Calculated properties

Compound & Space group & System & Method & Result \\
\hline
hexagonal tin ditelluride & P6$_3$mc & - & r2SCAN+rVV10 & average DOS within approximately ±0.4 eV of the Fermi level 0.423 states/eV per atom \\
Y6ScInN8 & P2/m & O substituting for N (site 3 of 4), 1 in 16 & SevenNet-l3i5 (machine-learned potential) & ΔE$_{sub}$ -3.0 eV \\